Calculated properties

AgAlSTe [R3m]; SevenNet-l3i5 (machine-learned potential); ΔHf: -0.37 eV atom⁻¹
AlB3N3As [Pmm2]; PBE+D3(BJ); ΔHf: -0.33 eV atom⁻¹
BiCs2SbO4 [C2]; DFT-r2SCAN (remark: doubtful: it includes the strain energy of another functional's geometry); ΔHf: -1.57 eV atom⁻¹
CrCuP2S6 [C2]; rev-vdW-DF2; ΔHf: -0.44 eV atom⁻¹
InSc2N3 [C2/m]; SevenNet-0 (machine-learned potential); ΔHf: -1.24 eV atom⁻¹
SnSi2O6 [C2]; DFT-r2SCAN (remark: doubtful: it includes the strain energy of another functional's geometry); ΔHf: -2.52 eV atom⁻¹
Pd2GeSi [P2_1/m]; DFT-r2SCAN (remark: doubtful: it includes the strain energy of another functional's geometry); ΔHf: -0.47 eV atom⁻¹
AlInO3 [R-3]; DFT-PBE; ΔHf: -2.24 eV atom⁻¹
Sc2SeTe2 [R-3m]; PBE+D3(BJ); ΔHf: -1.35 eV atom⁻¹
ReWTe4 [P-6m2]; DFT-PBE (remark: doubtful: it includes the strain energy of another functional's geometry); ΔHf: 0.06 eV atom⁻¹
Pt2Co3Fe3 [Pmmm]; DFT-PBEsol; ΔHf: -0.09 eV atom⁻¹
Ag2PbO2 [I4_1/amd]; MACE-MPA-0 (machine-learned potential); ΔHf: -0.52 eV atom⁻¹
YbGePBr [R3m]; rev-vdW-DF2; ΔHf: -1.16 eV atom⁻¹
Ni3LuCa2O7 [Pmmm]; PBE+U; ΔHf: -2.21 eV atom⁻¹
Pb7GeO8 [Cm]; rev-vdW-DF2; ΔHf: -1.21 eV atom⁻¹
Zn2SeTe [R-3m]; DFT-PBEsol; ΔHf: -0.27 eV atom⁻¹